First-principles data

Compound; Space group; Case; Functional; Remark; Result
TiSiC2; P-4m2, No. 115; 4.5 GPa; PBEsol on HSE06 bands + SOC; -; "hole mobility at room temperature averaged over x, y and z 252.4 cm² V⁻¹ s⁻¹; hole mobility within the (001) plane at room temperature 154.3 cm² V⁻¹ s⁻¹; μh (∥ c, 300 K) 448.6 cm² V⁻¹ s⁻¹"
KCuO; I4/mmm, No. 139; -; DFT-PBEsol; without LO-TO splitting; highest Γ-point phonon frequency 606 cm-1
CaAl2Te4; P4/nbm, No. 125; ε_biax = -0.5% in the (001) plane; DFT-r2SCAN; -; "lowest optical phonon frequency at Γ (imaginary shown as negative) 44.16 cm-1; direction-averaged optical dielectric constant 7.018; zero-frequency electronic refractive index (directional average) 2.649"
Lu2TaNbO8; I-4, No. 82; -; AM05; -; hole effective mass (harmonic mean over directions) 1.946 m0
Ca2Co4B4ON; Cmmm, No. 65; -1.2% [100] uniaxial strain; DFT-PBEsol; -; "density of states N(E) averaged over approximately EF ± 0.4 eV 0.516 states/eV per atom; strain energy per atom 1.489 meV/atom; uniaxial stress σ (positive in tension) -4.075 GPa"
tetraarsenic triselenide (As4Se3); R-3m, No. 166; 4.5 GPa; vdW-DF3-opt1; -; lowest optical phonon frequency at Γ (imaginary shown as negative) 55.17 cm-1
SrNi2Ge; P6_3/mmc, No. 194; -; PBEsol+DMFT; -; calculated E_gap 0.00 eV
WAgGa; P4/nmm; -; DFT-r2SCAN; -; "density of states N(E) averaged over approximately EF ± 0.2 eV 0.295 states/eV per atom; free-carrier plasma energy averaged over all directions 3.108 eV; ab-plane unscreened plasma frequency 3.409 eV; ħω_p,c 2.396 eV; product of resistivity and electron mean free path, averaged over directions 28.31 10⁻¹⁶ Ω m²; ρλ perpendicular to the c-axis 25.58 10⁻¹⁶ Ω m²"
CsNaPH; P3m1, No. 156; 1 GPa; MACE-MPA-0+D3(BJ) (machine-learned potential); -; mean atomic volume 24.0 Å³ per atom
Y2GeS; R-3m, No. 166; -; HSEsol; -; "density of states N(E) averaged over approximately EF ± 0.2 eV 0.180 states/eV per atom; average Fermi velocity 5.791 10⁵ m/s"
Ba3Li2Zn; P4/mmm, No. 123; -; DFT-PBEsol; -; "ρλ perpendicular to the c-axis 18.18 10⁻¹⁶ Ω m²; ρλ figure of merit for c-axis transport 18.23 10⁻¹⁶ Ω m²; Poisson's ratio (Voigt–Reuss–Hill average) 0.227; longitudinal wave speed cL in a polycrystal 2.668 km/s; S-wave velocity of the polycrystalline material 1.586 km/s; ΘD (elastic) 156.6 K"
LaAgMgGa4; P4/mmm; -; DFT-HSE06; -; "stiffness matrix element C33 146.7 GPa; stiffness matrix element C44 38.36 GPa; Poisson's ratio (Voigt–Reuss–Hill average) 0.248; longitudinal wave speed cL in a polycrystal 4.268 km/s; S-wave velocity of the polycrystalline material 2.471 km/s; ΘD (elastic) 293.9 K"
ZnPbSn2P3Sb; P1, No. 1; ε_biax = -0.5% in the (100) plane; DFT-r2SCAN; without LO-TO splitting; highest Γ-point phonon frequency 336 cm-1
Ca2Bi2AlBO8; Cm, No. 8; -; r2SCAN+D3(BJ); doubtful; conduction-band effective mass 1.00 m0
Pt4Pd; R-3m, No. 166; -; DFT-r2SCAN; -; lowest optical phonon frequency at Γ (imaginary shown as negative) 37.42 cm-1
YZr2Rh; P4mm, No. 99; -; MACE-MPA-0 (machine-learned potential); -; E_f -0.37 eV atom⁻¹